First-principles data

- Mg16Zn7BeSe16S8 (Pm): r2SCANh volume 24 Å³/atom
- In₂BiSb (No. 122): r2SCAN+rVV10 (remark: 81% if the elements aren't told apart) fraction of the Wulff shape covered by the predominant {hkl} family 53 %
- CuBS₂ (No. 122): HSE06 Nv*K* for holes (HSE06) 0.9, smallest principal hole effective mass (HSE06) 0.71 m0, largest eigenvalue of the HSE06 hole effective mass tensor 0.90 m0, minimum vertical separation between the two highest valence bands near the VBM (HSE06) 0.24 eV, assured p-type complexity factor at the HSE06 level 0.9, assured valence-band density of states effective mass at the HSE06 level 0.78 m0
- Ag₂Zn₂Al (No. 15): r²SCAN bulk modulus K 104 GPa